{"compound": "RuO4 + Si2H6 → RuO2(SiH3O)2 (addition, gas phase)", "method": "ωB97X-D3(BJ)", "length of the broken Si–Si bond at the product geometry [Å]": 4.26, "Mayer bond order between the formerly bonded Si atoms in the product": 0.00, "Si-O distance (shorter new bond in the product) [Å]": 1.67, "Si-O Mayer bond order (shorter new bond in the product)": 1.00, "Si-O distance (longer new bond in the product) [Å]": 1.68, "Si-O Mayer bond order (longer new bond in the product)": 0.99}